Simulation summary

With DFT-PBE, we obtain for a palladium atom occupying an iridium lattice site in A15 Ti<sub>3</sub>Ir (substitution level 1/8) a density of states within about 0.4 eV of the Fermi level of 1.331 states/eV per atom.
Calculations on a neutral zirconium antisite on the titanium site (site 1 of 2) in ZrTi<sub>4</sub>N<sub>5</sub> (space group C2/m) (supercell of 30 atoms) with DFT-PBE yield a density of states within about 0.4 eV of the Fermi level of 0.407 states/eV per atom.
Calculations on ZrTiV2Si8 (space group C222) with WC yield a density of states within about 0.4 eV of the Fermi level of 0.345 states/eV per atom.
With DFT-PBEsol, we obtain for a neutral vacancy on the lanthanum sublattice in LaSbTe (space group P4/nmm) (supercell of 24 atoms) (remark: doubtful) a density of states within about 0.4 eV of the Fermi level of 0.497 states/eV per atom.